First-principles data

WMn2In intermetallic (P4/mmm) by DFT-LDA => ΔEf 0.15 eV atom⁻¹
In6C3N2 (R-3m) by GGA-PBEsol => bulk elastic modulus 113 GPa
hexagonal SrNiO3 (P63/mmc) by DD-RSH-CAM => theoretical energy gap 4.25 eV
MoCo3Si5 (molybdenum cobalt silicide) (P3m1) by HSE => cell volume per atom 12.9 A^3/atom